Calculated properties

SrZrO₃ (perovskite, 8 f.u. cell, 6 Ca in place of Sr) (single quasirandom supercell, lattice fixed at its zero-stress parameters, P21/m phase, a ≤ b ≤ c in pseudocubic notation, single-domain state at 0 K) was studied in r²SCAN+rVV10 with PBEsol's Born charges and ε∞ (remark: not checked against measurements), where its a-axis large-signal dielectric constant κ for a ±1 MV/cm field swing equals 44.4, its induced polarization P_ind (1 MV/cm, E ∥ a) equals 3.84 μC/cm² and its a-axis stored energy density U at 1 MV/cm equals 1.90 J/cm³. Within rev-vdW-DF2, the band of the Si-N stretch of NH bonded to Hf and Si (mixed with the motion of the slab's own bonds; bend of NH bonded to Hf and Si; one mode per cell) at the reacting site after the step N-H* + Hf(NEtMe)4 → N-Hf(NEtMe)3* + HNEtMe on NH₂-terminated α-cristobalite SiO₂(101) (4.9 NH₂/nm²) (cell area 1.6 nm²) (remark: not checked against measurements; one of several forms of this termination; the product may have lower forms) is found to have an out-of-plane IR intensity per cell of 160 km/mol. Cl at an asymmetric GB (misorientation angle 70°, planes (10 6̄ 4̄ 1)/(8 6̄ 2̄ 9̄)) in Ru (hcp) (lowest-lying configuration found, 7.94 solute atoms nm⁻²) was studied in r2SCAN meta-GGA (remark: not checked against measurements; the solute changed the boundary's structure; a lower structure may exist), where its average segregation energy per solute atom (reference: most stable site in bulk Ru, negative if bound) equals -4.05 eV. Within r2SCAN meta-GGA, Na at an interstitial site (Naᵢ) in ferroelectric lithium metaniobate (space group R3c) (remark: the guest may have taken a host atom's site) is found to have a minimum Na–O interatomic distance in charge state +1 of 2.13 Å. Within PBEsol (partly with r²SCAN force constants) + T-matrix and Boltzmann transport, a substitutional La impurity (La_C) in cubic diamond (carbon) (charge state -1, free-carrier scattering neglected) (remark: the same calculation in r2SCAN missed its lab check on dopants that give free carriers; from a small supercell, whose images affect the defect strongly) is found to have a 300 K lattice thermal conductivity at a defect density of 1E17 cm-3 of 2300 W/(m K), a lattice thermal conductivity (LTC) with 1 × 10^18 defects/cm^3 at T = 300 K of 2130 W/(m K), a lattice heat conductivity for 1 × 10¹⁹ defects per cubic centimeter at 300 K of 1350 W/(m K) and a phonon thermal conductivity at 300 K and a defect density of 1 × 10²⁰ cm⁻³ of 379 W/(m K). Within r²SCAN + Kubo-Greenwood on PBEsol geometries, Ti randomly substituted for Ta in cubic tantalum(IV) carbide (space group Fm3̄m) (mean over directions with stationary atoms, defect-to-lattice-site ratio 2.9:100, or 6% of the tantalum positions) (remark: not checked against measurements; the extrapolation to zero broadening is over 20% unsure) is found to have a residual electrical resistivity of 0.94 μΩ·cm and a residual resistivity per unit defect concentration of 0.33 μΩ cm per % of sites. Within r2SCAN meta-GGA, an In atom (bonded to 6 O at 2.14 to 2.35 Å) in amorphous InGaZnO₄ quenched at 3 K/ps (defect-free quenched configuration #4) (remark: such values missed their lab check, which had only other elements; a learned potential made the glass) is found to have a ¹¹⁵In C_Q of 155 MHz and a η (EFG) of 0.80. aqueous [NbOF(OH)4]²⁻ (octahedral, singlet) was studied in B3LYP-D4/C-PCM with 12 explicit outer waters, where its mean distance from niobium to the coordinated fluorine atoms equals 2.209 Å, its Nb–oxo bond length (avg.) equals 1.776 Å, its d_avg(Nb–OH) equals 2.027 Å, its hydrogen-bond number NHB (donor: solute, acceptor: outer waters) equals 2 and its count of accepted hydrogen bonds from outer-sphere water equals 9. Within HSE06 hybrid DFT, a W atom occupying a Hf lattice site (W_Hf) in monoclinic hafnium(IV) oxide (global-minimum configuration found for each charge state) (remark: the supercell may bias an open shell's anisotropy; not checked against measurements) is found to have a lowest principal value of the defect elastic dipole, q = +1, Fermi energy at the valence-band maximum (expansion positive) of -10.1 eV, an intermediate principal component of the defect elastic dipole in charge state +1, Fermi energy at the valence-band maximum, positive for a defect that expands the host of -5.1 eV and a maximum eigenvalue of the elastic dipole tensor Pij for q = +1 and EF = E_VBM (positive = expansive) of -3.0 eV. Within harmonic transition-state theory on r²SCAN+rVV10//rev-vdW-DF2, decomposition of surface-bound Si₃H₈ to SiH₃SiH₂* and SiH₃* on Ru/Si-terminated CsCl-type RuSi (110) (remark: the same calculation in rev-vdW-DF2 missed its lab check on barriers; a bond is so stretched that an adsorbate may be little more than its pieces; the barrier may be too low, as DFT didn't follow the whole path; it probably has a faster way to split) is found to have a log10 kb (s⁻¹ per site, unit coverages) at 300 °C of 1.8. Within PBE0-D3(BJ) on r²SCAN+rVV10 geometries, the reaction Si-N + H2O → Si-OH + H-N of one molecule with one Si-N bond in amorphous SiCN:H dielectric whose H atomic fraction is 39% (represented by Si₃₆N₂₂C₂₈H₅₄) (a single 1.77 Å bond taken as typical, Si under attack has 1 Si–N and 3 Si–C bonds, leaving N bridges 3 Si with angles of 113° and 119° to the attacked bond) (remark: the same calculation in r2SCAN+rVV10 missed its lab check on reaction energies; the glass is a bond-switching model) is found to have an energy of reaction from the separated gas molecule and glass, negative when energetically favored of 0.45 eV. Within r²SCAN on r²SCAN+rVV10 geometries, an O atom (bonded to C; one of 4 alike) of intact adsorbed W(CO)6 on bare (111)-oriented iridium surface (θ = 0.98 nm⁻²) (remark: at best metastable, as a reacted form is lower) is found to have an O Bader charge (ground state) of -1.13 e, a Bader atomic charge q(O) in the core-hole final state, hole charge counted of -0.72 e, a core-hole-induced increase in the adsorbate's Bader electron count (overestimates CT) of 0.79 and an initial-state O 1s CLS range over like atoms (max − min) of 0.16 eV.